| crystal | space group | functional | remark | result |
|---|---|---|---|---|
| Ca2Ir2Ga | C2/c | DFT-r2SCAN | - | cell volume per atom 20.8 Å^3/atom |
| tetragonal Cs₂KMg₂Br₇ | #139 | r²SCAN+rVV10 | - | cell volume per atom 32.9 Å^3/atom |
| tetragonal Sr₄CaSi₃ | #140 | DFT-r2SCAN | - | solar-weighted absorptance of an optically thick sample 58 %; fraction of daylight transmitted by a 10-nm-thick film 24 %; width of the hyperbolic region 0.00 eV; mean imaginary dielectric constant ε₂ due to interband transitions at wavelengths of 800 to 2500 nm 7.3 |
| monoclinic EuB₈O₁₁(OH)₄ | #4 | DFT-r2SCAN | - | B 2p electron count per atom (filled states) 0.9; occupied B 2p band center relative to the valence band maximum -9.57 eV; O 2p electron count per atom (filled states) 4.2; occupied O 2p band center relative to the valence band maximum -7.64 eV |
| alpha-sodium azide | - | DFT-r2SCAN | - | C46 -0.2 GPa |
| tetragonal La₃W₂N₆ | #139 | DFT-r2SCAN | - | ⟨V_Bader⟩(La) 18.8 Å^3; ⟨V_Bader⟩(W) 12.4 Å^3; ⟨V_Bader⟩(N) 13.2 Å^3 |
| LaPtAgAl2 | P4/nmm | DFT-r2SCAN | metallic, and in good metals electrons carry most of the heat | electronic thermal conductivity κe at 300 K estimated using the Wiedemann-Franz law 21 W m⁻¹ K⁻¹; Pugh ratio (K/G) 3.32; longitudinal speed of sound 4.20 km s⁻¹; speed of sound (transverse waves) 1.95 km s⁻¹; Debye sound velocity vD 2.19 km s⁻¹; Debye characteristic temperature 239 K; κ_min 0.60 W m⁻¹ K⁻¹ |
| tetragonal Cs₂PbI₂Br₂ | #139 | r²SCAN+SOC | - | energy separation of the spin-split valence bands 0.00 meV; spin-splitting coefficient αVB 0.00 eV Å; conduction-band spin splitting Δc 0.00 meV; CB spin-splitting coefficient α 0.00 eV Å |
| Lu3AlO6 | R-3 | DFT-r2SCAN | - | CBM effective mass 0.41 m_e |
| monoclinic La₂AsH₃ | #12 | DFT-r2SCAN | - | electron density-of-states effective mass 0.72 m_e; effective DOS Nc (T = 300 K) 1.5e+19 cm⁻³; energy separation to the next conduction band 0.45 eV; hole effective mass 0.80 m_e; effective hole mass for density of states calculations 1.3 m_e; Nv at 300 K 3.8e+19 cm⁻³ |
| orthorhombic Y₄SiCSb | #63 | DFT-r2SCAN | - | volume-normalized absorption cross section of a small nanosphere in water (400–700 nm) 14 μm²/μm³; volume-normalized absorption cross section of a small nanosphere in water (700–1350 nm) 7.8 μm²/μm³ |
| orthorhombic CsCuO₂ | #63 | DFT-r2SCAN | - | average QTAIM charge of Cs 0.87 e; average QTAIM charge of Cu 1.21 e; average QTAIM charge of O -1.04 e |
| monoclinic CsTlHg₂F₈ | #10 | DFT-HSE06 | - | calculated minimum direct energy gap 4.24 eV; calculated band-gap energy (incl. SOC) 3.50 eV; calculated direct band gap with SOC 4.14 eV |
| tetragonal MoPd₁₄Cu | #123 | DFT-r2SCAN | - | enthalpy of formation -0.05 eV/atom |
| orthorhombic Ta₂FeNi | #38 | DFT-r2SCAN | - | ωp 2.25 eV; root-mean-square Fermi velocity 3.04 ×10⁵ m/s; resistivity–mean free path product (ρλ) 34.7 ×10⁻¹⁶ Ω m²; lowest plasma frequency ωp 1.82 eV; largest principal plasma frequency 2.59 eV; ρλ along the most favorable axis 27.1 ×10⁻¹⁶ Ω m² |
| Cs2LuP2S7 | C2 | r²SCAN+rVV10 shifted to the HSE06 gap | - | n(0) 2.16; high-frequency dielectric constant 4.65; optical constant n at 589 nm 2.24; long-wavelength Δn 0.105; birefringence (λ = 589 nm) 0.124; V-number 20 |